compound, symmetry, theory, remark, "E_mix (ref. Sr₆HfO₈ and Ca₆HfO₈, both Fm3̄m) [meV per atom]"
strontium calcium hafnium oxide (Sr₅CaHfO₈), Immm, LDA, doubtful: it includes the strain energy of another functional's geometry, 13.20